Calculations on a boron dopant on a gallium site adjacent to a zinc dopant on a gallium site in gallium nitride (GaN) (charge 0, spin 1/2, about C1 symmetry, nucleus: Ga with 4 N at 1.94 to 1.96 Å, 3.5 Å from the atom with the most spin) with r²SCAN on HSE06 geometries (remark: the isotropic part lacks core polarization; in a test radical the isotropic part was over 25% off the all-electron value) yield an isotropic ⁶⁹Ga hyperfine coupling a of -13.6 MHz and an axial ⁶⁹Ga hyperfine coupling b (A∥ = a + 2b) of 0.53 MHz.